Computed values

the gas-phase protolysis Ru(CH2CHCH2)2(cod) + CH3OH → Ru(CH2CHCH2)(CH3O)(cod) + CH3CHCH2 (cod: 1,5-cyclooctadiene) was studied in transition-state theory with Eckart tunneling on r2SCAN-D4//ωB97X-D3(BJ) (remark: the same calculation in ωB97M-V missed its lab check on rates), where its log10 of the rate constant in cm³ molecule⁻¹ s⁻¹ (100 °C, high-pressure limit) equals -23.4, its log10 of the rate constant in cm³ molecule⁻¹ s⁻¹ (200 °C, high-pressure limit) equals -21.6, its log10 of the rate constant in cm³ molecule⁻¹ s⁻¹ (300 °C, high-pressure limit) equals -20.3 and its log10 of the rate constant in cm³ molecule⁻¹ s⁻¹ (400 °C, high-pressure limit) equals -19.4.
OsO4 + HF → OsO3(OH)F (addition, gas phase) was studied in transition-state theory with Eckart tunneling on r2SCAN-D4//ωB97X-D3(BJ) (remark: not checked against measurements; may be far slower at low pressure), where its log10 of the rate constant in cm³ molecule⁻¹ s⁻¹ (100 °C, high-pressure limit) equals -22.3, its log10 of the rate constant in cm³ molecule⁻¹ s⁻¹ (200 °C, high-pressure limit) equals -20.2, its log10 of the rate constant in cm³ molecule⁻¹ s⁻¹ (300 °C, high-pressure limit) equals -18.9 and its log10 of the rate constant in cm³ molecule⁻¹ s⁻¹ (400 °C, high-pressure limit) equals -17.9.
the gas-phase protolysis Ta(CH3O)Cl4 + CH3OH → Ta(CH3O)2Cl3 + HCl was studied in transition-state theory with Eckart tunneling on ωB97M-V//ωB97X-D3(BJ) (remark: this method missed its lab check on rates; overstated, as the saddle lies below the reactants), where its log10 of the rate constant in cm³ molecule⁻¹ s⁻¹ (100 °C, high-pressure limit) equals -13.2, its log10 of the rate constant in cm³ molecule⁻¹ s⁻¹ (200 °C, high-pressure limit) equals -13.5, its log10 of the rate constant in cm³ molecule⁻¹ s⁻¹ (300 °C, high-pressure limit) equals -13.7 and its log10 of the rate constant in cm³ molecule⁻¹ s⁻¹ (400 °C, high-pressure limit) equals -13.7.
Within transition-state theory with Eckart tunneling on PW6B95-D3(BJ)//ωB97X-D3(BJ), the gas-phase protonolysis Ti(CH3CH(CH3)O)4 + CH3OH → Ti(CH3CH(CH3)O)3(CH3O) + CH3CH(CH3)OH (remark: the same calculation in ωB97M-V missed its lab check on rates) is found to have a log10 of the rate constant in cm³ molecule⁻¹ s⁻¹ (100 °C, high-pressure limit) of -17.2, a log10 of the rate constant in cm³ molecule⁻¹ s⁻¹ (200 °C, high-pressure limit) of -16.8, a log10 of the rate constant in cm³ molecule⁻¹ s⁻¹ (300 °C, high-pressure limit) of -16.5 and a log10 of the rate constant in cm³ molecule⁻¹ s⁻¹ (400 °C, high-pressure limit) of -16.3.
Within transition-state theory with Eckart tunneling on PW6B95-D3(BJ)//ωB97X-D3(BJ), the gas-phase ligand-exchange reaction WH3F3 + SiH4 → WH4F2 + SiH3F (remark: not checked against measurements) is found to have a log10 of the rate constant in cm³ molecule⁻¹ s⁻¹ (100 °C, high-pressure limit) of -19.1, a log10 of the rate constant in cm³ molecule⁻¹ s⁻¹ (200 °C, high-pressure limit) of -18.0, a log10 of the rate constant in cm³ molecule⁻¹ s⁻¹ (300 °C, high-pressure limit) of -17.2 and a log10 of the rate constant in cm³ molecule⁻¹ s⁻¹ (400 °C, high-pressure limit) of -16.6.
gas-phase abstraction from IrH(PF3)4 by NH2 to form Ir(PF3)4 and NH3 was studied in transition-state theory with Eckart tunneling on PBE0-D3(BJ)//ωB97X-D3(BJ) (remark: not checked against measurements; overstated, as the saddle lies below the reactants; strong spin-orbit coupling is left out), where its log10 of the rate constant in cm³ molecule⁻¹ s⁻¹ (100 °C, high-pressure limit) equals -11.8, its log10 of the rate constant in cm³ molecule⁻¹ s⁻¹ (200 °C, high-pressure limit) equals -12.2, its log10 of the rate constant in cm³ molecule⁻¹ s⁻¹ (300 °C, high-pressure limit) equals -12.3 and its log10 of the rate constant in cm³ molecule⁻¹ s⁻¹ (400 °C, high-pressure limit) equals -12.4.
Within transition-state theory with Eckart tunneling on r2SCAN-D4//ωB97X-D3(BJ), the gas-phase proton-transfer reaction Si(CH3)3(NH2) + NH3 → Si(CH3)2(NH2)2 + CH4 (remark: the same calculation in ωB97M-V missed its lab check on rates) is found to have a log10 of the rate constant in cm³ molecule⁻¹ s⁻¹ (100 °C, high-pressure limit) of -39.6, a log10 of the rate constant in cm³ molecule⁻¹ s⁻¹ (200 °C, high-pressure limit) of -34.2, a log10 of the rate constant in cm³ molecule⁻¹ s⁻¹ (300 °C, high-pressure limit) of -30.6 and a log10 of the rate constant in cm³ molecule⁻¹ s⁻¹ (400 °C, high-pressure limit) of -28.1.
the gas-phase protolysis RhCl3F3 + HCl → RhCl4F2 + HF was studied in transition-state theory with Eckart tunneling on PBE0-D3(BJ)//ωB97X-D3(BJ) (remark: the same calculation in ωB97M-V missed its lab check on rates; a ground state's spin is unsure; a species has a lower, rearranged form; overstated, as the saddle lies below the reactants), where its log10 of the rate constant in cm³ molecule⁻¹ s⁻¹ (100 °C, high-pressure limit) equals -11.4, its log10 of the rate constant in cm³ molecule⁻¹ s⁻¹ (200 °C, high-pressure limit) equals -11.7, its log10 of the rate constant in cm³ molecule⁻¹ s⁻¹ (300 °C, high-pressure limit) equals -11.8 and its log10 of the rate constant in cm³ molecule⁻¹ s⁻¹ (400 °C, high-pressure limit) equals -11.9.
Within transition-state theory with Eckart tunneling on ωB97M-V//ωB97X-D3(BJ), the gas-phase addition MoO2Br2 + SiCl(CH3)3 → MoO(Si(CH3)3(O))Br2Cl (remark: not checked against measurements; may be far slower at low pressure) is found to have a log10 of the rate constant in cm³ molecule⁻¹ s⁻¹ (100 °C, high-pressure limit) of -28.2, a log10 of the rate constant in cm³ molecule⁻¹ s⁻¹ (200 °C, high-pressure limit) of -25.6, a log10 of the rate constant in cm³ molecule⁻¹ s⁻¹ (300 °C, high-pressure limit) of -23.8 and a log10 of the rate constant in cm³ molecule⁻¹ s⁻¹ (400 °C, high-pressure limit) of -22.6.
Within transition-state theory with Eckart tunneling on r2SCAN-D4//ωB97X-D3(BJ), the gas-phase oxidative addition Ru(CH3)Cp(CO) + CH3CH2I → Ru(C2H5)(CH3)CpI(CO) (remark: the same calculation in ωB97M-V missed its lab check on rates; may be far slower at low pressure; backside and radical paths weren't searched) is found to have a log10 of the rate constant in cm³ molecule⁻¹ s⁻¹ (100 °C, high-pressure limit) of -19.1, a log10 of the rate constant in cm³ molecule⁻¹ s⁻¹ (200 °C, high-pressure limit) of -18.5, a log10 of the rate constant in cm³ molecule⁻¹ s⁻¹ (300 °C, high-pressure limit) of -18.0 and a log10 of the rate constant in cm³ molecule⁻¹ s⁻¹ (400 °C, high-pressure limit) of -17.7.
the gas-phase protolysis Sb(N(CH3)2)3 + N2H4 → Sb(N(CH3)2)2(NH2NH) + HN(CH3)2 was studied in transition-state theory with Eckart tunneling on r2SCAN-D4//ωB97X-D3(BJ) (remark: the same calculation in ωB97M-V missed its lab check on rates; part of the path wasn't followed, so the barrier may be higher), where its log10 of the rate constant in cm³ molecule⁻¹ s⁻¹ (100 °C, high-pressure limit) equals -21.6, its log10 of the rate constant in cm³ molecule⁻¹ s⁻¹ (200 °C, high-pressure limit) equals -20.2, its log10 of the rate constant in cm³ molecule⁻¹ s⁻¹ (300 °C, high-pressure limit) equals -19.2 and its log10 of the rate constant in cm³ molecule⁻¹ s⁻¹ (400 °C, high-pressure limit) equals -18.5.
Within transition-state theory with Eckart tunneling on ωB97M-V//ωB97X-D3(BJ), the gas-phase abstraction Pt(CH3)3Cp + CH3 → Pt(CH2)(CH3)2Cp + CH4 (remark: not checked against measurements) is found to have a log10 of the rate constant in cm³ molecule⁻¹ s⁻¹ (100 °C, high-pressure limit) of -19.1, a log10 of the rate constant in cm³ molecule⁻¹ s⁻¹ (200 °C, high-pressure limit) of -18.1, a log10 of the rate constant in cm³ molecule⁻¹ s⁻¹ (300 °C, high-pressure limit) of -17.3 and a log10 of the rate constant in cm³ molecule⁻¹ s⁻¹ (400 °C, high-pressure limit) of -16.7.
Within transition-state theory with Eckart tunneling on ωB97M-V//ωB97X-D3(BJ), the gas-phase ligand exchange Ni(CH2CHCH2)Cp + Al(C2H5)3 → Ni(C2H5)Cp + Al(CH2CHCH2)(C2H5)2 (remark: not checked against measurements; spin-contaminated; another path may be far faster) is found to have a log10 of the rate constant in cm³ molecule⁻¹ s⁻¹ (100 °C, high-pressure limit) of -27.1, a log10 of the rate constant in cm³ molecule⁻¹ s⁻¹ (200 °C, high-pressure limit) of -24.7, a log10 of the rate constant in cm³ molecule⁻¹ s⁻¹ (300 °C, high-pressure limit) of -23.1 and a log10 of the rate constant in cm³ molecule⁻¹ s⁻¹ (400 °C, high-pressure limit) of -22.0.
Within transition-state theory with Eckart tunneling on PBE0-D3(BJ)//ωB97X-D3(BJ), the gas-phase abstraction Ru(cod)(CO)3 + H → Ru(cyclo[CH2CH2CHCHCH2CHCHCH])(CO)3 + H2 (cod: 1,5-cyclooctadiene) (remark: not checked against measurements) is found to have a log10 of the rate constant in cm³ molecule⁻¹ s⁻¹ (100 °C, high-pressure limit) of -11.1, a log10 of the rate constant in cm³ molecule⁻¹ s⁻¹ (200 °C, high-pressure limit) of -11.0, a log10 of the rate constant in cm³ molecule⁻¹ s⁻¹ (300 °C, high-pressure limit) of -10.9 and a log10 of the rate constant in cm³ molecule⁻¹ s⁻¹ (400 °C, high-pressure limit) of -10.8.
Within transition-state theory with Eckart tunneling on PBE0-D3(BJ)//ωB97X-D3(BJ), the gas-phase oxidative addition RhH(CO)3 + Si2H6 → RhH(SiH3)2(CO)3 (remark: the same calculation in ωB97M-V missed its lab check on rates; may be far slower at low pressure) is found to have a log10 of the rate constant in cm³ molecule⁻¹ s⁻¹ (100 °C, high-pressure limit) of -16.4, a log10 of the rate constant in cm³ molecule⁻¹ s⁻¹ (200 °C, high-pressure limit) of -16.0, a log10 of the rate constant in cm³ molecule⁻¹ s⁻¹ (300 °C, high-pressure limit) of -15.7 and a log10 of the rate constant in cm³ molecule⁻¹ s⁻¹ (400 °C, high-pressure limit) of -15.5.
Within transition-state theory with Eckart tunneling on r2SCAN-D4//ωB97X-D3(BJ), the gas-phase protolysis SiH(N(CH3)2)3 + N2H4 → SiH(N(CH3)2)2(NHNH2) + HN(CH3)2 (remark: the same calculation in ωB97M-V missed its lab check on rates) is found to have a log10 of the rate constant in cm³ molecule⁻¹ s⁻¹ (100 °C, high-pressure limit) of -28.1, a log10 of the rate constant in cm³ molecule⁻¹ s⁻¹ (200 °C, high-pressure limit) of -25.5, a log10 of the rate constant in cm³ molecule⁻¹ s⁻¹ (300 °C, high-pressure limit) of -23.7 and a log10 of the rate constant in cm³ molecule⁻¹ s⁻¹ (400 °C, high-pressure limit) of -22.4.
Cu(Me-amd) + H → Cu(CH3NC(CH2)NCH3) + H2 in the gas phase (Me-amd: N,N'-dimethylacetamidinate) was studied in transition-state theory with Eckart tunneling on r2SCAN-D4//ωB97X-D3(BJ) (remark: not checked against measurements), where its log10 of the rate constant in cm³ molecule⁻¹ s⁻¹ (100 °C, high-pressure limit) equals -11.2, its log10 of the rate constant in cm³ molecule⁻¹ s⁻¹ (200 °C, high-pressure limit) equals -11.2, its log10 of the rate constant in cm³ molecule⁻¹ s⁻¹ (300 °C, high-pressure limit) equals -11.1 and its log10 of the rate constant in cm³ molecule⁻¹ s⁻¹ (400 °C, high-pressure limit) equals -11.0.
the gas-phase reaction MoCp2 + Si(NH2)(OSiH3)3 → MoH(NHSi(OSiH3)3)Cp2 (second reactant: a molecular model of an amino group on oxide; surface modeled: silicon oxynitride) was studied in transition-state theory with Eckart tunneling on ωB97M-V//ωB97X-D3(BJ) (remark: not checked against measurements; needs a change of spin, so may be far slower; another path, which needs no crossing of spins, may set the rate), where its log10 of the rate constant in cm³ molecule⁻¹ s⁻¹ (100 °C, singlet path, high-pressure limit) equals -24.0, its log10 of the rate constant in cm³ molecule⁻¹ s⁻¹ (200 °C, singlet path, high-pressure limit) equals -22.8, its log10 of the rate constant in cm³ molecule⁻¹ s⁻¹ (300 °C, singlet path, high-pressure limit) equals -21.9 and its log10 of the rate constant in cm³ molecule⁻¹ s⁻¹ (400 °C, singlet path, high-pressure limit) equals -21.2.
Within transition-state theory with Eckart tunneling on PW6B95-D3(BJ)//ωB97X-D3(BJ), the gas-phase abstraction WOF4 + SiCl3 → WOF3 + SiCl3F (remark: not checked against measurements; strong spin-orbit coupling is left out) is found to have a log10 of the rate constant in cm³ molecule⁻¹ s⁻¹ (100 °C, high-pressure limit) of -16.6, a log10 of the rate constant in cm³ molecule⁻¹ s⁻¹ (200 °C, high-pressure limit) of -16.2, a log10 of the rate constant in cm³ molecule⁻¹ s⁻¹ (300 °C, high-pressure limit) of -15.9 and a log10 of the rate constant in cm³ molecule⁻¹ s⁻¹ (400 °C, high-pressure limit) of -15.7.
the gas-phase ligand exchange Ir(Me-amd)(CO)2 + Si2H6 → IrH(CO)2 + CH3NC(CH3)N(CH3)SiH2SiH3 (Me-amd: N,N'-dimethylacetamidinate) was studied in transition-state theory with Eckart tunneling on ωB97M-V//ωB97X-D3(BJ) (remark: not checked against measurements), where its log10 of the rate constant in cm³ molecule⁻¹ s⁻¹ (100 °C, high-pressure limit) equals -24.6, its log10 of the rate constant in cm³ molecule⁻¹ s⁻¹ (200 °C, high-pressure limit) equals -21.2, its log10 of the rate constant in cm³ molecule⁻¹ s⁻¹ (300 °C, high-pressure limit) equals -19.9 and its log10 of the rate constant in cm³ molecule⁻¹ s⁻¹ (400 °C, high-pressure limit) equals -19.2.
Within transition-state theory with Eckart tunneling on ωB97M-V//ωB97X-D3(BJ), the gas-phase addition step Ta((CH3)3CN)(N(CH3)2)3 + BCl3 → Ta(BCl2NC(CH3)3)(N(CH3)2)3Cl (remark: not checked against measurements; a lower saddle may exist; overstated, as the saddle lies below the reactants; may be far slower at low pressure) is found to have a log10 of the rate constant in cm³ molecule⁻¹ s⁻¹ (100 °C, high-pressure limit) of -14.5, a log10 of the rate constant in cm³ molecule⁻¹ s⁻¹ (200 °C, high-pressure limit) of -14.7, a log10 of the rate constant in cm³ molecule⁻¹ s⁻¹ (300 °C, high-pressure limit) of -14.9 and a log10 of the rate constant in cm³ molecule⁻¹ s⁻¹ (400 °C, high-pressure limit) of -14.9.
Within transition-state theory with Eckart tunneling on r2SCAN-D4//ωB97X-D3(BJ), the gas-phase addition OsO4 + GeH4 → OsO2(GeH3O)(OH) (remark: not checked against measurements; may be far slower at low pressure) is found to have a log10 of the rate constant in cm³ molecule⁻¹ s⁻¹ (100 °C, high-pressure limit) of -19.9, a log10 of the rate constant in cm³ molecule⁻¹ s⁻¹ (200 °C, high-pressure limit) of -18.3, a log10 of the rate constant in cm³ molecule⁻¹ s⁻¹ (300 °C, high-pressure limit) of -17.2 and a log10 of the rate constant in cm³ molecule⁻¹ s⁻¹ (400 °C, high-pressure limit) of -16.4.
Within transition-state theory with Eckart tunneling on PW6B95-D3(BJ)//ωB97X-D3(BJ), the gas-phase protolysis Ti(N(CH3)2)2Cl2 + HI → Ti(N(CH3)2)2ClI + HCl (remark: the same calculation in ωB97M-V missed its lab check on rates) is found to have a log10 of the rate constant in cm³ molecule⁻¹ s⁻¹ (100 °C, high-pressure limit) of -19.3, a log10 of the rate constant in cm³ molecule⁻¹ s⁻¹ (200 °C, high-pressure limit) of -18.2, a log10 of the rate constant in cm³ molecule⁻¹ s⁻¹ (300 °C, high-pressure limit) of -17.4 and a log10 of the rate constant in cm³ molecule⁻¹ s⁻¹ (400 °C, high-pressure limit) of -16.8.
Within transition-state theory with Eckart tunneling on PW6B95-D3(BJ)//ωB97X-D3(BJ), the gas-phase protolysis V(N(CH3)2)4 + HCOOH → V(N(CH3)2)3(HCOO) + HN(CH3)2 (remark: the same calculation in ωB97M-V missed its lab check on rates; overstated, as the saddle lies below the reactants) is found to have a log10 of the rate constant in cm³ molecule⁻¹ s⁻¹ (100 °C, high-pressure limit) of -11.9, a log10 of the rate constant in cm³ molecule⁻¹ s⁻¹ (200 °C, high-pressure limit) of -12.6, a log10 of the rate constant in cm³ molecule⁻¹ s⁻¹ (300 °C, high-pressure limit) of -13.0 and a log10 of the rate constant in cm³ molecule⁻¹ s⁻¹ (400 °C, high-pressure limit) of -13.3.